Computed values

GLLB-SC run on BaBeTe2 (R-3m, #166) finished: hole mass (harmonic mean over directions) = 0.257 m_e
PBEsol run on GeSi5C5Sn (R3, #146), ε_biax = +2% in the (0001) plane (remark: doubtful) finished: hole mass (harmonic mean over directions) = 2.298 m_e
PBE run on Pb2HfTiO6 (P4/mmm, #123) finished: hole mass (harmonic mean over directions) = 0.442 m_e
PBE run on TaSbO5 (P2/m, #10) finished: hole mass (harmonic mean over directions) = 1.620 m_e
LDA run on Sc2YInO6 (Cm) (remark: doubtful) finished: hole mass (harmonic mean over directions) = 3.140 m_e
r²SCAN+rVV10 run on Ge4SSe2Te (Pm, #6), ε_biax = +1% in the (001) plane finished: hole mass (harmonic mean over directions) = 0.370 m_e
LAK run on Y3Sc4N7 (Cm, #8) finished: hole mass (harmonic mean over directions) = 0.382 m_e
PBE run on o-hafnium oxide (Pca21, #29), ε_biax = -1% in the (001) plane finished: hole mass (harmonic mean over directions) = 1.944 m_e, energy relative to the unstrained cell = 3.482 meV/atom, mean in-plane stress, positive in tension = -4.649 GPa